DFT results

Within BEEF-vdW, the neutral Ca self-interstitial in Ag4CaP2 in Cmmm (relative to the pure elements, supercell of 35 atoms) (remark: doubtful: it includes the strain energy of another functional's geometry) is found to have an E_f of 3.86 eV.
Within TM, neutral Sn on the Ge site in Ru2GeSn in P4/mmm (relative to the pure elements, supercell of 32 atoms) (remark: doubtful: it includes the strain energy of another functional's geometry) is found to have an E_f of 0.45 eV.
The neutral O self-interstitial in LaLiC2O6 in C2/c (relative to the pure elements, supercell of 40 atoms) was studied in HSE06 (remark: doubtful: it includes the strain energy of another functional's geometry), where its E_f equals 1.89 eV.
The neutral N interstitial in Rh6LaGe4 in P-6m2 (relative to the pure elements, supercell of 33 atoms) was studied in rev-vdW-DF2 (remark: doubtful: it includes the strain energy of another functional's geometry), where its E_f equals 2.10 eV.
Neutral vanadium on the Ag site in VAg2KO4 in I-42m (relative to the pure elements, supercell of 32 atoms) was studied in OFR2 (remark: doubtful: it includes the strain energy of another functional's geometry), where its E_f equals -1.31 eV.
The neutral Xe interstitial in GaEu3O6 in Cmc2_1 (relative to the pure elements, supercell of 40 atoms) was studied in HSE06 (remark: doubtful: it includes the strain energy of another functional's geometry), where its E_f equals 9.62 eV.
A neutral In vacancy (site 2 of 3) in CaAg6In6 in C2/m (26-atom cell, from the pure elements) was studied in r2SCAN+SOC (remark: doubtful: it includes the strain energy of another functional's geometry), where its E_f equals 0.98 eV.
Within r²SCAN, a neutral Rh-on-La antisite in CaLaRh2 in P4/mmm (32-atom cell, from the pure elements) is found to have an E_f of 2.86 eV.